## bare Ru(0001), reaction Hf(NO3)4 → Hf(NO3)4* (between the inhibitors) at a full inhibitor layer of (dimethylamino)trimethylsilane (bound by SiMe3(NMe2) → SiC5H14N* + ½ H2; 1.9 per nm²), 1.57 nm² cell
r2SCAN+rVV10 results
remark: not checked against measurements; other bonds change too; the inhibitors move aside, over an unknown barrier
reaction energy (from the separated reactants to the adsorbed products): -5.29 eV

## the reaction Mo(N(CH3)2)2* → Mo(N(CH3)2)* + N(CH3)2* on Mo(321)
RPBE//rev-vdW-DF2 results
remark: this method puts whole depositions too far uphill
reaction energy (each species adsorbed separately): -0.80 eV